First-principles data

According to PBEsol, tetragonal Co-Cu compound Co3Cu in I4/mmm (-0.8% isotropic strain within the (110) plane) has a volume of 10.6 A^3/atom. According to PBEsol, CaMg2Bi2 in P-3m1 (-0.5% biaxial strain in the (0001) plane) has an electron effective mass m* of 0.04 mₑ. At the PET-OMat-S+D3(BJ) (machine-learned potential) level, Bi2Te2Se in R3m (-0.8% uniaxial strain along [1-100]) shows a strain energy Es of 0.229 meV atom⁻¹ and a tension-positive uniaxial stress of -0.287 GPa. At the MACE-MPA-0 (machine-learned potential) level, trigonal Ge2C in P3m1 (at a pressure of 4 GPa) shows a volume of 14.7 A^3/atom. According to PBEsol, cubic Li-Rh-Pt-Bi compound LiRhPtBi in F-43m (lattice fixed to that of LiRhCuBi) has a near-Fermi-level density of states (DOS, window half-width ≈ 0.2 eV) of 0.889 states/eV per atom and an average Fermi velocity of 3.095 10⁵ m/s. At the PBE level, tetragonal Mn3ZnF8 (manganese zinc fluoride) in P-42m shows a total magnetic moment per atom of 0.42 μB per atom. According to WC, tetragonal ordered CoGa0.5Al0.5 in P4/mmm (uniaxial strain ε = +2% along [110]) has a near-Fermi-level density of states (DOS, window half-width ≈ 0.2 eV) of 0.530 states/eV per atom and an average Fermi velocity of 2.516 10⁵ m/s. According to PBEsol, orthorhombic Co-Pt-Ni compound Co2PtNi in Cmmm has a total magnetic moment per atom of 1.11 μB per atom. According to GFN1-xTB (tight binding), tetragonal ordered Ge0.25Si0.75 in P-4m2 (-3% isotropic strain within the (001) plane) has a lowest Γ-point phonon frequency excluding acoustic modes (imaginary reported as negative) of 95.14 cm^-1. At the PBE level, Sc3Ni4Si4 in Immm shows a largest local spin magnetic moment μ_spin of 0.000 μ_B. At the LDA level, NaBr in Pm-3m (on the lattice of NaCl) shows a directionally averaged hole effective mass (harmonic mean) of 0.693 mₑ. According to PBEsol, Sc2YAlO6 in P-6m2 has an E_form of -3.28 eV/atom. At the PBE level, rhombohedral Sb5As3 in R3m shows a volume of 28.4 A^3/atom. According to LAK, Nb2RhCoAl4 in R-3m (at 12 GPa) has a total magnetic moment per atom of 0.12 μB per atom. At the optB88-vdW level, trigonal HfZr2S6 (hafnium zirconium sulfide) in P-3m1 (shear strain of +1.5% between the [1-100] and [11-20] directions) shows a calculated minimum direct band gap of 1.467 eV. According to PET-MAD-S 1.6 (machine-learned potential), rhombohedral ordered Mg0.2Zn0.8S in R3m has a volume of 20.2 A^3/atom.